DFT results

Formula & Symmetry & Theory & Result \\
\hline
Li2PdP2O7 & Imma & r2SCAN & mean phonon frequency (Li) 379 cm-1; mean phonon frequency (Pd) 190 cm-1; mean phonon frequency (P) 629 cm-1; mean phonon frequency (O) 535 cm-1 \\
CuAl5Te8 & C2 & r2SCAN+rVV10 & mean phonon frequency (Cu) 122 cm-1; mean phonon frequency (Al) 277 cm-1; mean phonon frequency (Te) 105 cm-1 \\
LuZnPO & R-3m & r2SCAN & mean phonon frequency (Lu) 120 cm-1; mean phonon frequency (Zn) 150 cm-1; mean phonon frequency (P) 292 cm-1; mean phonon frequency (O) 399 cm-1 \\
TaW7 & P4/mmm & r2SCAN & mean phonon frequency (Ta) 169 cm-1; mean phonon frequency (W) 164 cm-1 \\
Ba2FeUO6 & Fm-3m & r2SCAN+U & mean phonon frequency (Ba) 98 cm-1; mean phonon frequency (Fe) 239 cm-1; mean phonon frequency (U) 160 cm-1; mean phonon frequency (O) 342 cm-1 \\
YRhO3 & Pnma & r2SCAN & mean phonon frequency (Y) 180 cm-1; mean phonon frequency (Rh) 244 cm-1; mean phonon frequency (O) 445 cm-1 \\
Cs2CuNbSe4 & Fddd & r2SCAN+rVV10 & mean phonon frequency (Cs) 56 cm-1; mean phonon frequency (Cu) 133 cm-1; mean phonon frequency (Nb) 227 cm-1; mean phonon frequency (Se) 135 cm-1 \\
La2GaN3 & C2/c & r2SCAN & mean phonon frequency (La) 126 cm-1; mean phonon frequency (Ga) 234 cm-1; mean phonon frequency (N) 405 cm-1 \\
Ba2YF7 & P21/c & r2SCAN & mean phonon frequency (Ba) 107 cm-1; mean phonon frequency (Y) 203 cm-1; mean phonon frequency (F) 247 cm-1 \\
Zn2SiF8 & C2/m & r2SCAN & mean phonon frequency (Zn) 178 cm-1; mean phonon frequency (Si) 561 cm-1; mean phonon frequency (F) 349 cm-1 \\
K2S & Fm-3m & r2SCAN+rVV10 & mean phonon frequency (K) 116 cm-1; mean phonon frequency (S) 160 cm-1 \\
garnet-type Na1.5Li1.5ScF6 & - & r2SCAN & mean phonon frequency (Na) 163 cm-1; mean phonon frequency (Li) 455 cm-1; mean phonon frequency (Sc) 312 cm-1; mean phonon frequency (F) 269 cm-1 \\
CrO(PO4) & Pnma & r2SCAN+U & mean phonon frequency (Cr) 389 cm-1; mean phonon frequency (P) 629 cm-1; mean phonon frequency (O) 504 cm-1 \\
MoN2 & P63/mmc & r2SCAN & mean phonon frequency (Mo) 307 cm-1; mean phonon frequency (N) 668 cm-1 \\
CaCuO2 & Cmcm & r2SCAN & mean phonon frequency (Ca) 217 cm-1; mean phonon frequency (Cu) 230 cm-1; mean phonon frequency (O) 386 cm-1 \\
α-BeI2 & - & r2SCAN+rVV10 & mean phonon frequency (Be) 406 cm-1; mean phonon frequency (I) 80 cm-1 \\
β1-K2UF6 & - & r2SCAN+U & mean phonon frequency (K) 139 cm-1; mean phonon frequency (U) 131 cm-1; mean phonon frequency (F) 265 cm-1 \\
BaSnS2 & P21/c & r2SCAN+rVV10 & mean phonon frequency (Ba) 84 cm-1; mean phonon frequency (Sn) 105 cm-1; mean phonon frequency (S) 204 cm-1 \\
RhOF & Pmmn & r2SCAN+rVV10 & mean phonon frequency (Rh) 253 cm-1; mean phonon frequency (O) 531 cm-1; mean phonon frequency (F) 343 cm-1 \\
LiGaCl4 & P21/c & r2SCAN & mean phonon frequency (Li) 216 cm-1; mean phonon frequency (Ga) 194 cm-1; mean phonon frequency (Cl) 168 cm-1 \\
P2S7 & P21/c & r2SCAN+rVV10 & mean phonon frequency (P) 397 cm-1; mean phonon frequency (S) 245 cm-1 \\
ordered Cd0.5Zn0.5Te0.25Se0.75 & C2 & r2SCAN+rVV10 & mean phonon frequency (Cd) 100 cm-1; mean phonon frequency (Zn) 143 cm-1; mean phonon frequency (Te) 117 cm-1; mean phonon frequency (Se) 153 cm-1 \\
CdAlIO6 & P-31c & r2SCAN & mean phonon frequency (Cd) 120 cm-1; mean phonon frequency (Al) 422 cm-1; mean phonon frequency (I) 284 cm-1; mean phonon frequency (O) 490 cm-1 \\
ordered Mg0.2Cd0.8O & I-4 & r2SCAN & mean phonon frequency (Mg) 348 cm-1; mean phonon frequency (Cd) 119 cm-1; mean phonon frequency (O) 406 cm-1 \\